DFT results

formula & case & method & remark & shortest magnesium-nickel distance [angstrom] & shortest magnesium-aluminum distance [angstrom] & Δδ$_n$ (normal expansion, relative to clean GB) [angstrom] \\
\hline
Mg-decorated Σ9 [1-10] (221) symmetrical tilt GB in CsCl-type NiAl (Mg on Ni sites) & with 4.06 solute atoms per square nanometre & r2SCAN & a lower structure may exist & 2.42 & 2.63 & 0.36 \\